{"compound": "β-Si3N4(0001) with 6.0 NH2 and 6.0 NH per nm²", "system": "reaction Ga-N-H* + TiCl4 → Ga-N-TiCl3* + HCl (next cycle's ligand exchange; following N-H* + GaMe3 → N-GaMe2* + CH4 and then N-GaMe2* + NH3 → N-GaMe(NH2)* + CH4 and then N-GaMe(NH2)* + NH3 → N-Ga(NH2)2* + CH4; the grafted Ga is bonded to one N and one NH2 of the surface), 1.50 nm² cell", "method": "r²SCAN+rVV10", "zero-point correction to the activation barrier (from the adsorbed state) [eV]": 0.00, "zero-point correction to the transition-state energy (relative to the separated reactants) [eV]": 0.03, "zero-point correction to the adsorption energy before reaction [eV]": 0.03, "zero-point correction to the reaction energy (from the separated reactants to the separated products) [eV]": -0.17}
{"compound": "amorphous SiO2 with a surface OH density of 4.1 nm⁻²", "system": "reaction O-H* + O-As(NMe2)2* → (O)2As(NMe2)* + HNMe2 (later ligand exchange; following O-H* + As(NMe2)3 → O-As(NMe2)2* + HNMe2; the grafted As is bonded to one O of the surface), 1.45 nm² surface cell", "method": "r²SCAN+rVV10", "remark": "one patch of a glass that a learned potential made; the saddle covers only part of the step", "zero-point correction to the activation barrier [eV]": 0.04}